With PBEsol+DMFT, we obtain for a Ni substitutional on Fe in LaCrFeP2 (#119) (1 in 5) a largest local d moment surviving at long times in the paramagnet of 1.564 μB and a maximum equal-time d-shell moment of 2.457 μB.
With PBEsol+DMFT, we obtain for a Sb substitutional on Mo in delta1-MoN (25% Sb) a largest local d moment surviving at long times in the paramagnet of 0.105 μB and a maximum equal-time d-shell moment of 1.691 μB.
Calculations on Co substituting for Cu in orthorhombic Cu2GeSe3 (Imm2) (25% Co) with PBEsol+DMFT yield a largest local d moment surviving at long times in the paramagnet of 1.862 μB and a maximum equal-time d-shell moment of 1.981 μB.
Calculations on a C substitutional on N (next to 3 Cr and 3 Ti) in CrTi2ZrN4 (#160) (1 in 16) with PBEsol+DMFT yield a largest local d moment surviving at long times in the paramagnet of 2.247 μB and a maximum equal-time d-shell moment of 2.642 μB.